Calculated properties

Crystal & Space group & Method & Result \\
\hline
LaAu6Al3 intermetallic & P1 & r2SCAN & second-order elastic constant C11 172 GPa; second-order elastic constant C12 80.6 GPa; second-order elastic constant C13 90.0 GPa; second-order elastic constant C22 144 GPa; second-order elastic constant C23 82.7 GPa; second-order elastic constant C33 147 GPa \\
Hf3AuIn2 intermetallic & P4/mmm & r2SCAN & second-order elastic constant C11 186 GPa; second-order elastic constant C12 78.9 GPa; second-order elastic constant C13 89.6 GPa; second-order elastic constant C33 178 GPa; second-order elastic constant C44 81.5 GPa; second-order elastic constant C66 45.4 GPa \\
orthorhombic LaYO3 & - & r2SCAN & second-order elastic constant C11 258 GPa; second-order elastic constant C12 101 GPa; second-order elastic constant C13 108 GPa; second-order elastic constant C22 188 GPa; second-order elastic constant C23 103 GPa; second-order elastic constant C33 242 GPa \\
indium gallium arsenide (InGa2As3) & Cc & r²SCAN+rVV10 & second-order elastic constant C11 130 GPa; second-order elastic constant C12 43.5 GPa; second-order elastic constant C13 34.3 GPa; second-order elastic constant C22 131 GPa; second-order elastic constant C23 34.6 GPa; second-order elastic constant C33 137 GPa \\